Calculated properties

crystal & symmetry & functional & result \\
\hline
ScNiO$_3$ & No. 62 & PBEsol & net magnetic moment μ 0.19 μ_B/atom \\
Pb$_4$CdTe$_5$ & No. 139 & GFN1-xTB (tight binding) & cell volume per atom 30.0 A^3/atom \\